When MgCN2 (magnesium cyanamide) (R-3m) (P = 16 GPa) is calculated with HSE06@PBE, the calculated direct band gap is 6.197 eV. We ran rVV10 on YbIn2Sb2 (P-3m1) (fixed YbCd2Sb2 cell) and found that its near-Fermi-level density of states (DOS, window half-width ≈ 0.2 eV) is 0.457 states/eV per atom. When NbBTe (R-3m) is calculated with DFT (LDA), the near-Fermi-level density of states (DOS, window half-width ≈ 0.2 eV) is 0.183 states/eV per atom. When MgAs2O6 (P-31m) is calculated with DFT-PBEsol, the minimum optical phonon frequency ω_min at the Γ point (imaginary modes negative) is 189.2 cm-1, the average high-frequency dielectric constant is 3.741, the long-wavelength index of refraction (isotropic average) is 1.934 and the optical birefringence (extraordinary minus ordinary) is -0.227.